compound  space group  case  functional  remark  result
AgCd  Pm-3m  at 6 GPa  r2SCAN meta-GGA  -  N(E) within ~0.2 eV of EF 0.234 states/eV per atom; avg. Fermi velocity vF 15.36 10⁵ m/s; direction-averaged Drude plasma frequency 9.545 eV; product of resistivity and electron mean free path, averaged over directions 8.764 10⁻¹⁶ Ω m²
CaCuO2  P4/mmm  at 5 GPa  PET-OMAD-S (machine-learned potential)  -  lowest zone-center optical phonon frequency (negative if imaginary) 145.4 cm^-1
beta1-Ni3Si  -  -2.4% uniaxial strain along [110]  PET-OMat-S (machine-learned potential)  -  elastic strain energy 6.227 meV per atom; uniaxial stress (tension positive) -7.985 GPa
ordered In0.5Sc0.5N  R3m  -  GGA-PBE  -  formation energy per atom -0.76 eV/atom
TiNi2Sn  Fm-3m  -  GGA-PBEsol  without LO-TO splitting  highest optical phonon frequency at Γ 216 cm^-1
W5Mo3  R32  -  GGA-PBEsol  -  formation energy per atom 0.09 eV/atom
YAu  Pm-3m  on the lattice of LuAu  GGA-PBEsol  -  N(E) within ~0.2 eV of EF 0.624 states/eV per atom; avg. Fermi velocity vF 6.076 10⁵ m/s; direction-averaged Drude plasma frequency 5.682 eV; product of resistivity and electron mean free path, averaged over directions 10.62 10⁻¹⁶ Ω m²
AlBN2  R3m  -0.8% biaxial strain in the (0001) plane  SevenNet-0 (machine-learned potential)  -  average volume per atom 8.1 Å³ per atom